First-principles data

Calculations on an O vacancy with added H near the interface of SiO2 on the polar faces of 4H-SiC (0.9 Å into the amorphous SiO2 from interface 1, the Si face, (0001), of 4H-SiC against SiO2) with HSE06 (remark: one site in one model; a metastable level; the passivant doesn't stay bonded at the defect; this method missed its lab check) yield a +3/+2 trap level above the valence band edge of 4H-SiC of 0.81 eV.
With r2SCAN, we obtain for a missing O atom near the interface of Al2O3 with 4H-SiC(0001) (2.2 Å into the amorphous Al2O3 from interface 2, the C face, (000-1), of 4H-SiC against Al2O3, at a site bonded to 3 Al) (remark: one site in one model; includes a wider rearrangement of the stack; not converged with the cell's size; a lower structure may be missing; the same calculation in HSE06 missed its lab check) a +2/0 trap level above the valence band edge of 4H-SiC of 1.33 eV.